interface between Ce (001) and K-terminated KMgF3 (001) / r2SCAN+rVV10 with HSE06 band edges / Schottky barrier height for electrons: 2.70 eV